Simulation summary

Q: What does the Wannier-Mott model (on r2SCAN's masses and permittivity) give for monoclinic I$_2$Sn (C2/m, monoclinic)?
A: The Wannier exciton Bohr radius a$_X$ is 14.0 Å and the E$_b$ (Wannier-Mott) is 0.070 eV.

Q: What does the Wannier-Mott model (on r2SCAN's masses and permittivity) give for antiperovskite AuORb$_3$ (Pm$\bar{3}$m, cubic)?
A: The Wannier exciton Bohr radius a$_X$ is 9.6 Å and the E$_b$ (Wannier-Mott) is 0.157 eV.

Task: estimate the the Wannier-Mott model (on r2SCAN's masses and permittivity) result for cubic ordered Mg$_{0.5}$Cd$_{0.5}$In$_2$Se$_4$ (F$\bar{4}$3m, cubic).
Answer: Wannier exciton Bohr radius a$_X$ 47.6 Å and E$_b$ (Wannier-Mott) 0.020 eV

Task: estimate the the Wannier-Mott model (on r2SCAN's masses and permittivity) result for rhombohedral Ca$_2$IP (R$\bar{3}$m, rhombohedral).
Answer: Wannier exciton Bohr radius a$_X$ 8.2 Å and E$_b$ (Wannier-Mott) 0.163 eV

Task: estimate the the Wannier-Mott model (on r2SCAN's masses and permittivity) result for cubic Cu$_3$NaSe$_4$Ti (P$\bar{4}$3m, cubic).
Answer: Wannier exciton Bohr radius a$_X$ 5.1 Å and E$_b$ (Wannier-Mott) 0.229 eV

Task: estimate the the Wannier-Mott model (on r2SCAN's masses and permittivity) result for LiAu3O2 (Ibam).
Answer: Wannier exciton Bohr radius a$_X$ 14.2 Å and E$_b$ (Wannier-Mott) 0.056 eV

Task: estimate the the Wannier-Mott model (on r2SCAN's masses and permittivity) result for monoclinic Cu$_2$S$_3$Si (Cc, monoclinic).
Answer: Wannier exciton Bohr radius a$_X$ 19.7 Å and E$_b$ (Wannier-Mott) 0.048 eV

Q: What does the Wannier-Mott model (on r2SCAN's masses and permittivity) give for Li2SiS3 (Cmc21)?
A: The Wannier exciton Bohr radius a$_X$ is 4.5 Å and the E$_b$ (Wannier-Mott) is 0.391 eV.

Q: What does the Wannier-Mott model (on r2SCAN's masses and permittivity) give for α-Br$_3$CsSn?
A: The Wannier exciton Bohr radius a$_X$ is 116.2 Å and the E$_b$ (Wannier-Mott) is 0.009 eV.

Q: What does the Wannier-Mott model (on r2SCAN's masses and permittivity) give for rhombohedral InNaS$_2$ (R$\bar{3}$m, rhombohedral)?
A: The Wannier exciton Bohr radius a$_X$ is 9.2 Å and the E$_b$ (Wannier-Mott) is 0.147 eV.

Q: What does the Wannier-Mott model (on r2SCAN's masses and permittivity) give for K2PtCl6-type H$_6$K$_2$Si?
A: The Wannier exciton Bohr radius a$_X$ is 3.6 Å and the E$_b$ (Wannier-Mott) is 0.716 eV.

Task: estimate the the Wannier-Mott model (on r2SCAN's masses and permittivity) result for monoclinic LiPSe$_2$ (Cc, monoclinic).
Answer: Wannier exciton Bohr radius a$_X$ 14.7 Å and E$_b$ (Wannier-Mott) 0.067 eV

Task: estimate the the Wannier-Mott model (on r2SCAN's masses and permittivity) result for orthorhombic Li$_3$PS$_3$Zn$_3$ (Cmc2$_1$, orthorhombic).
Answer: Wannier exciton Bohr radius a$_X$ 17.4 Å and E$_b$ (Wannier-Mott) 0.073 eV

Q: What does the Wannier-Mott model (on r2SCAN's masses and permittivity) give for Cu2ZnSnS4 (I-4)?
A: The Wannier exciton Bohr radius a$_X$ is 60.4 Å and the E$_b$ (Wannier-Mott) is 0.013 eV.

Task: estimate the the Wannier-Mott model (on r2SCAN's masses and permittivity) result for NaAs (P212121).
Answer: Wannier exciton Bohr radius a$_X$ 16.0 Å and E$_b$ (Wannier-Mott) 0.054 eV

Q: What does the Wannier-Mott model (on r2SCAN's masses and permittivity) give for Li2Ba4Cd3As6 (Cmcm)?
A: The Wannier exciton Bohr radius a$_X$ is 24.3 Å and the E$_b$ (Wannier-Mott) is 0.028 eV.

Q: What does the Wannier-Mott model (on r2SCAN's masses and permittivity) give for rhombohedral S$_2$SnSr (R$\bar{3}$m, rhombohedral)?
A: The Wannier exciton Bohr radius a$_X$ is 23.2 Å and the E$_b$ (Wannier-Mott) is 0.043 eV.

Q: What does the Wannier-Mott model (on r2SCAN's masses and permittivity) give for rhombohedral BiBr$_3$ (R$\bar{3}$c, rhombohedral)?
A: The Wannier exciton Bohr radius a$_X$ is 14.0 Å and the E$_b$ (Wannier-Mott) is 0.088 eV.

Q: What does the Wannier-Mott model (on r2SCAN's masses and permittivity) give for orthorhombic ClHgI (I2$_1$2$_1$2$_1$, orthorhombic)?
A: The Wannier exciton Bohr radius a$_X$ is 10.1 Å and the E$_b$ (Wannier-Mott) is 0.161 eV.

Task: estimate the the Wannier-Mott model (on r2SCAN's masses and permittivity) result for Dion–Jacobson Ba$_2$CsNb$_3$O$_{10}$.
Answer: Wannier exciton Bohr radius a$_X$ 5.9 Å and E$_b$ (Wannier-Mott) 0.278 eV

Task: estimate the the Wannier-Mott model (on r2SCAN's masses and permittivity) result for Ba3PCl3 (Pm-3m).
Answer: Wannier exciton Bohr radius a$_X$ 10.7 Å and E$_b$ (Wannier-Mott) 0.160 eV

Q: What does the Wannier-Mott model (on r2SCAN's masses and permittivity) give for orthorhombic BrSbSe (Pnma, orthorhombic)?
A: The Wannier exciton Bohr radius a$_X$ is 10.4 Å and the E$_b$ (Wannier-Mott) is 0.086 eV.

Q: What does the Wannier-Mott model (on r2SCAN's masses and permittivity) give for tetragonal AlAs$_4$CuGeSi (I$\bar{4}$, tetragonal)?
A: The Wannier exciton Bohr radius a$_X$ is 106.1 Å and the E$_b$ (Wannier-Mott) is 0.005 eV.

Q: What does the Wannier-Mott model (on r2SCAN's masses and permittivity) give for orthorhombic ClTl (Cmcm, orthorhombic)?
A: The Wannier exciton Bohr radius a$_X$ is 9.7 Å and the E$_b$ (Wannier-Mott) is 0.163 eV.